bare (110) face of molybdenum, reaction MoO2Br2 → MoO2Br* + Br* at a full inhibitor layer of acetylacetone (enol) (bound by Hacac → C5H7O2* + ½ H2; 3.3 per nm²), 1.54 nm² cell
functional: rev-vdW-DF2//r²SCAN+rVV10
remark: not checked against measurements; the inhibitors move aside, over an unknown barrier
adsorbed-product state energy with respect to the isolated reactants: -0.95 eV

surface reaction CH₃C(O)CHC(CH₂)O_ads → CH₂C(O)CHC(CH₂)O_ads + H_ads on single-crystal Ru(0001)
functional: r²SCAN+rVV10//rev-vdW-DF2
remark: not checked against measurements
reaction energy with each species adsorbed separately: -0.65 eV